{"compound": "reaction RuO(Cp)* → Ru(Cp)* + O* on Ru(10-15)", "method": "harmonic transition-state theory on rev-vdW-DF2", "remark": "this method missed its lab check on barriers", "log10 of the forward rate coefficient in s⁻¹ at 200 °C": 11.6, "log10 of the forward rate coefficient in s⁻¹ at 300 °C": 11.8, "log10 of the forward rate coefficient in s⁻¹ at 400 °C": 11.9, "log10 of the reverse reaction rate per site in s⁻¹ at unit coverages and 300 °C": 5.2}
{"compound": "the reaction N2H4* → NH2NH* + H* on Mo(111)", "method": "harmonic transition-state theory on r²SCAN+rVV10//rev-vdW-DF2", "remark": "the same calculation in rev-vdW-DF2 missed its lab check on barriers", "log10 of the forward rate coefficient in s⁻¹ at 200 °C": 9.5, "log10 of the forward rate coefficient in s⁻¹ at 300 °C": 10.1, "log10 of the forward rate coefficient in s⁻¹ at 400 °C": 10.5, "log10 of the reverse reaction rate per site in s⁻¹ at unit coverages and 300 °C": -2.3, "log10 of the reactive sticking probability at 300 °C": 0.0}